Calculated properties

r2SCAN+rVV10 predicts that I-covered Si(100) at 10.2 I atoms/nm², starting from the clean p(2×2) buckled-dimer surface (1.18 nm² slab cell) (remark: a rebuilt layer, which a real surface needn't reach; from a provisional projection) has an ICOHP_avg,before of retained Si–Si back bonds for surface Si that ends up bonded to 1 added I of -5.75 eV and a ⟨ICOHP⟩ of intact Si–Si backbonds, after modification, surface Si with 1 added I of -5.28 eV.